Task: estimate the optB88-vdW//rev-vdW-DF2 result for the reaction CHCHCHC* → CCHCHC* + H* on Rh(100) (remark: not checked against measurements).
Answer: energy change of the surface reaction, each species adsorbed on its own -0.32 eV

Q: What does rev-vdW-DF2 give for Al(C2H5)F* → Al(C2H5)* + F* on the Al-terminated Ni2Al3(10-11) surface (remark: this method puts whole depositions too far uphill)?
A: The energy change of the surface reaction, each species adsorbed on its own is -0.28 eV.

Task: estimate the optB88-vdW//rev-vdW-DF2 result for the surface step SiH3CH3* → SiH2CH3* + H* on the Ni termination of δ-Ni2Si(100) (cell axes b < a < c) covered beforehand with 2.9 CH2CHCH2 per nm² (surface cell area 1.05 nm²) (remark: not checked against measurements; the layer rearranges into a higher form than its reference, and a lower one may exist).
Answer: energy change of the surface reaction, each species adsorbed on its own -0.05 eV

Task: estimate the r²SCAN+rVV10//rev-vdW-DF2 result for the loss of one H atom from adsorbed CCOH to the Al/Ru-terminated RuAl(110) surface, leaving CCO* and H* (remark: not checked against measurements; the slab's lower magnetic state isn't used).
Answer: energy change of the surface reaction, each species adsorbed on its own -0.80 eV

Task: estimate the RPBE//rev-vdW-DF2 result for the elementary step SiI3OCH(CH3)2* → CH3CH(CH3)O* + SiI3* on Ti5Si3(0001) with mixed Si/Ti termination (remark: not checked against measurements; the program warned about an electronic state; an adsorbate has partly split).
Answer: energy change of the surface reaction, each species adsorbed on its own -1.78 eV

Q: What does RPBE//rev-vdW-DF2 give for the reaction cyclo[C(CH3)(SiH)CHCHCHCH]* → cyclo[C(CH3)(Si)CHCHCHCH]* + H* on Si-terminated ZrSi2(021) (axes c < a < b) (remark: not checked against measurements)?
A: The energy change of the surface reaction, each species adsorbed on its own is -0.87 eV.

Task: estimate the RPBE//rev-vdW-DF2 result for the reaction Mo((CH3)3CN)2(N(CH3)2)* → Mo((CH3)3CN)(N(CH3)2)* + (CH3)3CN* on Si-terminated Mo5Si3(110) (remark: this method puts whole depositions too far uphill; a ligand is bound by another atom than usual).
Answer: energy change of the surface reaction, each species adsorbed on its own -0.98 eV

Task: estimate the rev-vdW-DF2 result for the reaction Ni(iPr-dad)* → Ni* + iPr-dad* on Al-terminated NiAl(100) (iPr-dad: 1,4-diisopropyl-1,4-diazabutadiene) (remark: this method puts whole depositions too far uphill).
Answer: energy change of the surface reaction, each species adsorbed on its own -0.37 eV

Q: What does PBE0-D3(BJ) on r²SCAN+rVV10 geometries give for the reaction Si-CH3 + H2S → Si-SH + CH4 of one molecule with one Si-CH3 bond in hydrogenated amorphous silicon-carbon alloy (a-SiC:H) with 42 at.% H (model composition Si40C44H60) (for cleavage of one typical Si–C bond of length 1.89 Å, Si center bound to 4 C, departing C bound to 3 H and 1 Si, angles at C of 111°, 111° and 112° to the bond) (remark: the same calculation in r2SCAN+rVV10 missed its lab check on reaction energies; the glass is a bond-switching model)?
A: The energy of reaction (referenced to the free gas and pristine glass, with the byproduct desorbed to the gas phase, negative when favorable) is -0.95 eV.

Q: What does r²SCAN on r²SCAN+rVV10 geometries give for the reaction Ge-Ge + H2O → Ge-OH + H-Ge of one molecule with one Ge-Ge bond in amorphous GeSe (mean over 3 typical bonds) (remark: the same calculation in r2SCAN+rVV10 missed its lab check on reaction energies; a learned potential made the glass; many such bonds gave no path; at some sites the attacked bond doesn't fully break; at some sites it includes a lasting rearrangement of the glass)?
A: The reaction energy relative to the gas-phase molecule and the pristine glass (negative = exothermic) is 1.02 eV.

Q: What does HSE06-D3(BJ)//r²SCAN+rVV10 give for the etch step (*Ge)2GeF2 + Br(g) → (*Ge)GeBrF2 + *Ge• (Br• breaking the Ge-Ge back bond; once the site has reacted with 1 F2) on Ge(100)-(2×1):F with one F on each dimer atom (1.28 nm² surface cell) (remark: not checked against measurements; without the halogen atom's spin-orbit coupling)?
A: The reaction energy from the separated reactants to the product, at the best site found is -1.20 eV.

Task: estimate the rev-vdW-DF2 result for Ta(N(CH3)2)5(NH3)* → Ta(N(CH3)2)4(NH3)* + N(CH3)2* over N-terminated ε-TaN(10-11) (remark: this method puts whole depositions too far uphill).
Answer: energy change of the surface reaction, each species adsorbed on its own -2.98 eV

Task: estimate the r²SCAN+rVV10//rev-vdW-DF2 result for the loss of one H atom from adsorbed HCOOH to the Ru(0001) surface, leaving COOH* and H*, at a CH2CHCHCH2 precoverage of 2.0 per nm² (surface cell area 1.02 nm²) (remark: not checked against measurements).
Answer: energy change of the surface reaction, each species adsorbed on its own -0.98 eV

Task: estimate the optB88-vdW//rev-vdW-DF2 result for the elementary step Me-amd* + O* → CH3NC(CH3)NCH2* + OH* on the Cu(111) surface (Me-amd: N,N'-dimethylacetamidinate) (remark: not checked against measurements).
Answer: energy change of the surface reaction, each species adsorbed on its own 0.12 eV

Task: estimate the rev-vdW-DF2//r²SCAN+rVV10 result for the reaction O-SiHCl2* + OH → O-SiCl2* + H2O (hydrogen abstraction by a radical; following O-H* + SiHCl3 → O-SiHCl2* + HCl; the grafted Si is bonded to one O of the surface) on α-cristobalite SiO2(101) with 4.9 single silanols per nm² (1.63 nm² cell) (remark: not checked against measurements).
Answer: reaction energy from separated reactants to separated products -1.41 eV, reaction energy from isolated reactants to adsorbed products (before desorption) -1.82 eV and desorption energy of the gas-phase product 0.41 eV

Task: estimate the r²SCAN+rVV10 result for the reaction O-H* + InMe3 → O-InMe2* + CH4 (first ligand exchange) on hydroxylated rutile SnO2(110) with terminal OH at 4.7 nm⁻² and bridging OH at 4.7 nm⁻² (1.29 nm² surface cell) (remark: not checked against measurements; other bonds change too; sensitive to the slab's thickness).
Answer: reaction energy from separated reactants to separated products -2.23 eV, reaction energy from separated reactants to adsorbed products, before desorption -2.41 eV and desorption energy of the gaseous product 0.18 eV

Q: What does rev-vdW-DF2//r²SCAN+rVV10 give for the reaction CH3* → CH2* + H* (decomposition of an adsorbed fragment; the group's H moves to a surface N atom that is three or more bonds from its site, and its C atom bonds to a surface In atom that is two bonds from its site) at two bonded surface atoms (In-CH3 and N-H) on otherwise clean InN(10-10) surface (1.61 nm² surface cell) (remark: not checked against measurements)?
A: The ΔrE is 0.16 eV and the energy of reaction to the product, lowest-energy site found is -0.98 eV.

Task: estimate the RPBE//rev-vdW-DF2 result for the reaction Al(CH3CH(CH2)CH3)2(Me-amd)* → Al(CH3CH(CH2)CH3)(Me-amd)* + CH3CH(CH2)CH3* on Al/Cu-terminated η2-CuAl(001) (axes b < c < a) (Me-amd: N,N'-dimethylacetamidinate) (remark: this method puts whole depositions too far uphill).
Answer: energy change of the surface reaction, each species adsorbed on its own -1.02 eV

Q: What does rev-vdW-DF2//r²SCAN+rVV10 give for the reaction AlCl3(g) → AlCl2* + Cl* (dissociative adsorption) at the two atoms of one dimer (bare Si and bare Si) on otherwise H-terminated 3C-SiC(001)-(2×1) surface (1.52 nm² surface cell) (remark: not checked against measurements)?
A: The ΔE_rxn from the separated reactants to the product is -2.65 eV.

Q: What does HSE06-D3(BJ)//r²SCAN+rVV10 give for the reaction O-H* + ZrCp(NMe2)3 → O-Zr(C5H5)(NMe2)2* + HNMe2 (first ligand exchange) on chlorinated α-Al2O3(0001), with 5.1 terminal Cl and 5.1 bridging OH per nm² (1.37 nm² surface cell) (remark: not checked against measurements)?
A: The reaction energy from separated reactants to adsorbed products, before desorption is 1.33 eV.

Q: What does r²SCAN+rVV10 give for the reaction Ga(CH3)2* → GaCH3* + CH3* (decomposition of an adsorbed fragment; the group's CH3 moves to a surface Ga atom that is bonded to its site, and its Ga atom bonds to a surface Ga atom that is bonded to its site) at two bonded surface atoms (Ga-CH3 and P-Ga(CH3)2) on otherwise clean GaP(110) surface (1.25 nm² supercell) (remark: not checked against measurements)?
A: The reaction energy (E_products − E_reactants) is 0.17 eV.

Q: What does r²SCAN+rVV10 give for the etch step *Hf + *OH + HCl(g) → *Hf-Cl + H2O(g) (HCl turning OH into H2O) on OH-terminated a-HfO2, 6.7 OH/nm² (1.19 nm² surface cell) (remark: not checked against measurements; one patch of a glass that a learned potential made)?
A: The reaction energy from the separated reactants to the separated products is 0.55 eV, the energy of reaction at the most favorable site found, from isolated reactants to desorbed products is -0.69 eV and the reaction energy from the separated reactants to the adsorbed products, before desorption is -0.66 eV.

Task: estimate the optB88-vdW//rev-vdW-DF2 result for the reaction Hf(CH3)2Cp2* → Hf(CH3)Cp2* + CH3* on Hf/N-terminated HfN(100) (remark: this method puts whole depositions too far uphill; an adsorbed state has a lower form, perhaps behind a barrier).
Answer: energy change of the surface reaction, each species adsorbed on its own -0.81 eV

Task: estimate the rev-vdW-DF2 result for adsorbed SiH3N(CH3)2 splitting into adsorbed N(CH3)2 and SiH3 on tetragonal MoSi2(110) with Mo/Si termination (remark: not checked against measurements).
Answer: energy change of the surface reaction, each species adsorbed on its own 0.22 eV

Q: What does RPBE//rev-vdW-DF2 give for the reaction Zr(C2H5)F3* → Zr(C2H4)F3* + H* on Al-terminated D023-ZrAl3(110) (remark: this method puts whole depositions too far uphill)?
A: The energy change of the surface reaction, each species adsorbed on its own is 0.13 eV.

Task: estimate the r²SCAN+rVV10//rev-vdW-DF2 result for SiHCl3* dissociation to SiHCl2* and Cl* on N(CH3)2-precovered (3.7 nm⁻²), Si-terminated C54-TiSi2(111) (surface cell area 1.36 nm²) (remark: not checked against measurements; the layer rearranges into a higher form than its reference, and a lower one may exist).
Answer: energy change of the surface reaction, each species adsorbed on its own -0.24 eV

Task: estimate the rev-vdW-DF2 result for the reaction N2H4* → NH2NH* + H* on Ir(211) precovered with 1.6 hfac per nm² (1.82 nm² cell, hfac: hexafluoroacetylacetonate) (remark: not checked against measurements).
Answer: energy change of the surface reaction, each species adsorbed on its own 0.04 eV

Q: What does optB88-vdW//rev-vdW-DF2 give for the reaction MoOBr* → MoBr* + O* on Si-terminated Mo3Si(110) precovered with 8.9 O per nm² (1.35 nm² cell) (remark: this method puts whole depositions too far uphill; the surface itself rearranges; the layer rearranges into a lower form than its reference; the layer has a lower arrangement that the search missed)?
A: The energy change of the surface reaction, each species adsorbed on its own is -0.26 eV.

Q: What does RPBE//r²SCAN+rVV10 give for the reaction F* + H* → HF(g) (recombinative desorption) at the two atoms of one dimer (Ge-F and Sn-H) on otherwise Cl-covered Ge(001)-2×1 (2.56 nm² cell) (remark: not checked against measurements)?
A: The reaction energy to the separated products is 0.53 eV, the surface reaction energy excluding product desorption is 0.25 eV and the desorption energy of the gaseous product is 0.28 eV.

Q: What does ωB97M-V//r²SCAN+rVV10 give for the reaction OH* + AcOH → OAc* + H2O (surface group's replacement) on hydroxylated bixbyite In2O3(111) with 3.4 bridging OH/nm² (1.78 nm² surface cell) (remark: not checked against measurements; the product isn't quite the equation's)?
A: The reaction energy from separated reactants to separated products is -0.86 eV, the reaction energy from separated reactants to adsorbed products, before desorption is -1.61 eV and the desorption energy of the gaseous product is 0.75 eV.

Task: estimate the ωB97M-V//r²SCAN+rVV10 result for the ligand transfer F* + AlCl3 → Cl* + AlFCl2, which hands Cl to a top Ga atom (originally bonded to 5 F) on fivefold site of GaF3(01-12) (2.01 nm² surface cell) (remark: not checked against measurements; the ligand ends on another atom).
Answer: reaction energy from the most stable bound state found to the separated products 2.59 eV

Task: estimate the r²SCAN on r²SCAN+rVV10 geometries result for the reaction Si-O + H2S → Si-SH + H-O of one molecule with one Si-O bond in amorphous Si2N2O network (lowest located in a site search for this bond type) (remark: the same calculation in r2SCAN+rVV10 missed its lab check on reaction energies; a learned potential made the glass; the attacked bond doesn't fully break).
Answer: reaction energy relative to the gas-phase molecule and the pristine glass (negative = exothermic) 0.40 eV